Computed values

| crystal | system | method | remark | q(E<sub>F</sub> = E<sub>VBM</sub>), a-InGaZnO<sub>4</sub> [e] | q at E<sub>F</sub> = E<sub>CBM</sub> of amorphous InGaZnO<sub>4</sub> [e] |
|---|---|---|---|---|---|
| V_O–2H complex near the interface of a-SiO<sub>2</sub> on a-InGaZnO<sub>4</sub> | 6.4 angstroms inside the InGaZnO<sub>4</sub> (amorphous) from interface 1 | TASK | one site in one model; shallow levels aren't counted; the passivant doesn't stay bonded at the defect; includes a wider rearrangement of the stack; its depth differs with its charge | 4 | 2 |
| an O vacancy with added NH near the interface of amorphous Al2O3 on amorphous InGaZnO4 | 0.4 Å into the amorphous Al2O3 from interface 2 | DFT (r2SCAN) | one site in one model; shallow levels aren't counted; the passivant doesn't stay bonded at the defect; a charge that is stable in HSE06 wasn't tried in r2SCAN | 1 | 0.00 |